Calculated properties

When Sb6As8Te21 (P31c) is calculated with r2SCAN+rVV10, the energy per unit area required to peel a layer from the bulk is 16.7 meV/Å^2.
When K2Ag (P63/mmc) is calculated with r2SCAN+rVV10, the energy per unit area required to peel a layer from the bulk is 18.6 meV/Å^2 and the exfoliation energy per unit area without the van der Waals term is 15.4 meV/Å^2.